r2SCAN+U run on NiCrO(PO4) (C2/c) finished: crystal density = 4.30 g cm⁻³, energy above the lowest-energy combination of other phases = -21 meV per atom
PBE run on K₂PtP₂ (Cmcm) finished: crystal density = 3.98 g cm⁻³, energy above the lowest-energy combination of other phases = 208 meV per atom, crystal binding energy relative to isolated atoms = 3.19 eV atom⁻¹, DOS at the Fermi level = 0.40 per eV per atom
PBE run on KTaF₆ (potassium hexafluorotantalate(V)) (Cmcm) finished: crystal density = 2.52 g cm⁻³, energy above the lowest-energy combination of other phases = 12 meV per atom, crystal binding energy relative to isolated atoms = 5.27 eV atom⁻¹
PBE run on Hf2TaWTe2 (P4mm) finished: crystal density = 11.52 g cm⁻³, energy above the lowest-energy combination of other phases = 94 meV per atom, crystal binding energy relative to isolated atoms = 6.08 eV atom⁻¹, DOS at the Fermi level = 0.46 per eV per atom
PBE run on Ba₇Se₂Cl₁₀ (C2/m) finished: crystal density = 3.53 g cm⁻³, energy above the lowest-energy combination of other phases = 47 meV per atom, crystal binding energy relative to isolated atoms = 4.19 eV atom⁻¹
r²SCAN run on Sc2Fe3Si (P63/mmc) finished: crystal density = 5.45 g cm⁻³, energy above the lowest-energy combination of other phases = -46 meV per atom, crystal binding energy relative to isolated atoms = 4.89 eV atom⁻¹, DOS at the Fermi level = 0.20 per eV per atom
r²SCAN run on KNaO (I4122) finished: crystal density = 2.35 g cm⁻³, energy above the lowest-energy combination of other phases = 273 meV per atom, crystal binding energy relative to isolated atoms = 2.58 eV atom⁻¹
r²SCAN run on Fe₂Se₃ (diiron triselenide) (Cmcm) finished: crystal density = 4.53 g cm⁻³, crystal binding energy relative to isolated atoms = 3.69 eV atom⁻¹
r²SCAN run on K2HfF6 (Cmcm) finished: crystal density = 4.80 g cm⁻³, energy above the lowest-energy combination of other phases = -11 meV per atom, crystal binding energy relative to isolated atoms = 5.19 eV atom⁻¹ [experiment: K2HfF6 (C2/c): density 4.76 g/cm³]
r²SCAN run on CaRh₂Zn₃ (P6/mmm) finished: crystal density = 7.24 g cm⁻³, energy above the lowest-energy combination of other phases = -27 meV per atom, crystal binding energy relative to isolated atoms = 3.38 eV atom⁻¹, DOS at the Fermi level = 0.33 per eV per atom
PBE run on Zn₂BeO₃ (Cmc2₁) finished: crystal density = 5.10 g cm⁻³, energy above the lowest-energy combination of other phases = 27 meV per atom, crystal binding energy relative to isolated atoms = 4.39 eV atom⁻¹
r2SCAN+U run on NiMnF₄ (C2/m) finished: crystal density = 4.69 g cm⁻³